reaction SiCH3* → CH3* + Si* on Si-terminated NbSi2(10-12) precovered with 9.8 C per nm², in-plane cell area 1.53 nm² by harmonic transition-state theory on optB88-vdW//rev-vdW-DF2 (remark: the same calculation in rev-vdW-DF2 missed its lab check on clean surfaces' barriers; the surface itself rearranges; the layer rearranges into a lower form than its reference; the layer has a lower arrangement that the search missed; counts from the reactant's rearranged layer; the top may be too high, as its layer is in a higher form than the reactant's; the search may have missed a lower arrangement of the layer; may include a further rebuilding of the surface; the layer is metastable) -> lg(k$_{fwd}$/s⁻¹) at 200 °C -5.4, lg(k$_{fwd}$/s⁻¹) at 300 °C -2.3, lg(k$_{fwd}$/s⁻¹) at 400 °C -0.1
a-InZnO (In:Zn = 5:1), In atom (bonded to 6 O; to 5 O without the defect; 2.47 Å from the defect) at interstitial H (charge -1; as a hydroxyl; nearest metals In at 2.5 Å, In at 2.5 Å, In at 2.6 Å, In at 2.9 Å and In at 2.9 Å) by HSE06 on r2SCAN geometries (remark: such values missed their lab check, which had only other elements; a learned potential made the glass; the structure isn't a minimum in HSE06; it may ionize in a larger cell; metals trap two of the electrons, and in HSE06 such forms are almost never as stable as charge +1; includes a lasting rearrangement of the glass) -> ¹¹⁵In quadrupolar coupling constant C_Q 283 MHz
amorphous form of Ga$_{2}$O$_{3}$, Ga atom (bonded to 5 O at 1.84 to 2.15 Å), pristine structure from quench run 6 by LAK on r2SCAN geometries (remark: such values missed their lab check; a learned potential made the glass) -> nuclear quadrupole coupling constant C_Q of ⁷¹Ga -20.9 MHz
freestanding ($\bar{1}$11)-oriented monoclinic ZrO$_{2}$ (P21/c) thin film with a thickness of 6 cation layers, adsorbate 2 H$_{2}$O on each face, 2 Y on Zr site(s) and 1 O vacancy per 44 Å² surface cell, dopants in the outermost cation layer by r2SCAN+rVV10 (remark: this method missed its lab check) -> yttrium segregation energy with respect to the slab center (negative values favor segregation) -0.884 eV per Y
parallel bilayer of GaSe-type AlS on HfS$_{2}$ in AbC AbbA stacking, bottom-up stacking notation, uppercase anions, strained into a commensurate 1×1 cell by LDA (remark: not checked against measurements) -> absolute VBM position (referenced to the vacuum above) -6.227 eV, conduction band edge E$_{c}$ relative to the vacuum level on the upper side -5.376 eV
wurtzite AlN with Mg on 16.7% of the cation sites and Hf on 16.7% of the cation sites, (0001) film at -3% biaxial strain, one quasi-random Al32Mg8Hf8N48 cell, lowest unconstrained path found for polarization reversal in 48 formula units by PBEsol (remark: not checked against measurements) -> switching barrier E$_{b}$ 66.1 meV per formula unit
YAl3N4 (Cm), Gd on Y's site, an ordered alloy by r2SCAN (remark: this charge state isn't settled) -> nearest-neighbor Gd-N distance (charge state +1) 2.13 angstrom, Gd displacement from the ideal lattice site, charge state +1 0.14 angstrom
Rh (Fm-3m), randomly placed Zr atoms on Rh sites, 5.8 per 100 lattice sites by PBEsol -> N(E$_{F}$) 1.2 states/(eV atom)
hydroxylated α-Al2O3(0001), with 15.3 bridging OH per nm², reaction O-H* + Ge(OMe)4 → O-Ge(OMe)3* + MeOH (first ligand exchange), 1.37 nm² cell by HSE06-D3(BJ)//r2SCAN+rVV10 (remark: not checked against measurements) -> E(separated products) − E(separated reactants) -0.73 eV, reaction energy from separated reactants to separated products at the most favorable site found -0.98 eV, ΔE$_{rxn}$ from separated reactants to products still adsorbed on the surface -1.44 eV, energy cost of releasing the product molecule from the surface into the gas phase 0.71 eV
vacuum-separated HfO$_{2}$ (010) slab containing 6 cation planes and constructed from the antipolar orthorhombic structure (space group Pbca), hkl in the 10.0 × 5.2 × 5.0 Å cell setting, NH-for-O substitution at 2 per 50 Å² on each face by one-shot HSE06 on r2SCAN+rVV10 orbitals and geometries (remark: not checked against measurements; sensitive to the arrangement of H; the k-mesh can miss a band edge) -> EA (bulk band edge, mean of both faces) 2.53 eV
Al/H co-substituted tetragonal Hf$_{0.5}$Zr$_{0.5}$O$_{2}$ of space group P42/nmc, with Al on 3.12% of cation sites and H on 1.56% of anion sites, fully relaxed Zr$_{16}$Hf$_{15}$AlO$_{63}$H supercell, one special quasi-random structure by r2SCAN+rVV10 -> effective coordination number around O 3.2, mean bond distance of O to its bonded neighbours 2.127 angstrom, effective coordination number around H 2.7, mean bond distance of H to its bonded neighbours 2.084 angstrom
acid hydrolysis of the Si–O bond in the SiO$_{2}$ cluster model Si(OSiH$_{3}$)(OH)$_{2}$-OSiH$_{3}$ by aqueous H$_{3}$O⁺, extra explicit waters: 2, etchant: 1 M, mechanism: associative by r2SCAN-D4/SMD//B3LYP-D4 (remark: this method missed its lab check; probably too high, as the hydronium must stay beside the bond) -> ΔG of the reactant complex vs. separated reactants (25 °C) 20.1 kJ/mol, Gibbs free energy of the first transition state (Si-O bond formation and H transfer) relative to the separated reactants at 25 °C 81.2 kJ/mol, ΔG$_{IM}$ relative to the sum of the isolated reactants (adduct intermediate, T = 25 °C) 74.5 kJ/mol, ΔG(separated reactants → TS2) for Si–O bond cleavage with transfer of hydrogen at 25 °C 85.3 kJ/mol, G(product complex) − G(separated reactants) at 25 °C 42.1 kJ/mol
hydroxylated wurtzite ZnO(0001), with 5.6 bridging OH per nm², C atom (in C2H3O2; bonded to 2 O and C) of the adsorbed product of the step OH* + AcOH → OAc* + H2O, coverage 0.92 per nm² by r2SCAN on r2SCAN+rVV10 geometries (remark: the slab has an unscreened polarization field; the product may have lower forms; less sure, as electrons probably drifted into a level that the hole pulls down) -> Bader charge of C with the core hole (hole charge included) 0.48 e, Bader electrons gained by the adsorbate upon core-hole creation (overestimates the charge transfer) 0.28
Be/Ti co-substituted AlN in the layered hexagonal phase, kept flat, with cation-site fractions of 4.17% and 4.17%, respectively, fully relaxed Al$_{44}$Be$_{2}$Ti$_{2}$N$_{48}$ supercell, one special quasi-random structure by r2SCAN+rVV10 (remark: not checked against measurements) -> ΔE vs. wurtzite (B4) 193.0 meV per formula unit
wurtzite BeO (P63mc), vacancy of O, net spin 1 μB at charge +1 and 0 μB at charge 0 by HISS (remark: this method missed its lab check) -> donor level (1+/0) above E$_{v}$ 4.85 eV, donor level (1+/0) below E$_{c}$ 6.00 eV
zinc blende aluminum arsenide (F$\bar{4}$3m), complex of tellurium incorporated on the arsenic sublattice and an aluminum monovacancy (Te$_{\mathrm{As}}$–V$_{\mathrm{Al}}$), most stable geometry for each charge state by DD-r2SCAN (remark: the spin is unsure; not checked against measurements) -> lowest eigenvalue of the elastic dipole tensor in charge state 0 (positive for lattice expansion) 0.1 eV, intermediate eigenvalue of the elastic dipole tensor in charge state 0 (positive for lattice expansion) 0.3 eV, largest principal value of the elastic dipole tensor in charge state 0 (positive for lattice expansion) 3.9 eV